Simulation summary

| Formula | System | Method | Remark | Work function Φ [eV] |
|---|---|---|---|---|
| Nb3Se4 | 2D form | rSCAN | - | 5.4 |
| RuPd4AlI2 | 2D form, isotropic in-plane strain of +1% | PBEsol | - | 4.8 |
| InSbSe3 | sheet | PBEsol | - | 5.4 |
| C | sheet, -1% uniaxial strain in its plane, at right angles to a shortest lattice vector | LDA | - | 4.5 |
| GaSbSeTe2 | sheet | PBE | doubtful | 5.2 |
| MoReS4 | sheet | LDA | - | 4.6 |
| Ca2CuO2Br2 | 2D form, isotropic in-plane strain of +0.8% | r2SCAN | - | 5.6 |
| manganese monotelluride | 2D form, fixed CuTe cell | PBE | doubtful | 4.2 |
| TaVNb2S8 | 2D form, isotropic in-plane strain of -1.2% | PBE | - | 5.4 |
| HfNbS4 | 2D form, isotropic in-plane strain of -2% | LDA | - | 5.6 |
| TiSnS4 | 2D form | PBEsol | doubtful | 6.3 |
| WReTe4 | 2D form | PBEsol | - | 4.4 |